Calculated properties

| formula | space group | method | remark | ΔEf [eV per atom] |
|---|---|---|---|---|
| trigonal MgLaCu2P2 | P-3m1, #164 | N12 | doubtful: it relaxed to a cell whose proportions differ from the given one's by over 8% | -0.74 |
| orthorhombic Si7C | Pmm2, #25 | r2SCAN | - | 0.13 |
| triclinic Co2Ir2Sb4TeSe3 | P1, #1 | PBEsol | - | -0.38 |
| W2RuPt | Cmmm | rSCAN | - | -0.10 |
| monoclinic Hg2MgSeTe2 | Cm, #8 | r²SCAN+rVV10 | - | -0.48 |
| tetragonal indium phosphate | I41/amd, #141 | MS2 | - | -2.14 |
| rhombohedral Sc2In2YN5 | R3m, #160 | PBEsol | - | -1.09 |
| rhombohedral Bi2As2STe5 | R3m, #160 | rVV10 | - | -0.13 |